formula & system & functional & remark & result \\
\hline
bare (0001) surface of β-Si$_{3}$N$_{4}$ & band of the antisymmetric C-H stretch of CH3 bonded to C (6 modes per cell) at the reacting site after the step Hf(NEtMe)4 → Hf(NEtMe)3* + NEtMe*, 1.5 nm² cell & r2SCAN+rVV10 & such values missed their lab check in r2SCAN+rVV10; the product may have lower forms & intensity-weighted mean harmonic frequency 3082 1/cm; anharmonic vibrational frequency in the Morse approximation 2952 1/cm; harmonic frequency with H replaced by D 2281 1/cm \\
gas-phase dissociation ZnEt(OEt)⁻ → Zn(OEt)⁻ + C2H5 & - & ωB97M-V//ωB97X-D3(BJ) & not checked against measurements; the ion is at best metastable & reaction energy for dissociation at 0 K 1.13 eV \\
the reaction CH3NC(CH3)(O)NCH3* → CH3NC(CH3)O* + CH3N* on Ru(10-15) & - & harmonic transition-state theory on rev-vdW-DF2 & this method missed its lab check on barriers & base-10 logarithm of the forward reaction rate constant in s⁻¹ at 200 °C 8.9; base-10 logarithm of the forward reaction rate constant in s⁻¹ at 300 °C 9.9; base-10 logarithm of the forward reaction rate constant in s⁻¹ at 400 °C 10.5; log10 of the reverse rate constant in s⁻¹ at 300 °C, per site at unit coverages -5.6 \\
polar orthorhombic (Pca21) Hf0.5Zr0.5O2 with S on 3.12% of the anion sites & stress-free, one quasi-random Hf16Zr16O62S2 cell, uniform polarization reversal through the tetragonal structure & LDA & not checked against measurements; the tetragonal structure is distorted & polarisation switching barrier 93.2 meV per formula unit; energy difference between the reversed and initial states at fixed dopant positions 1.3 meV per formula unit; ½ΔP on switching, c-axis component 62.4 μC cm⁻² \\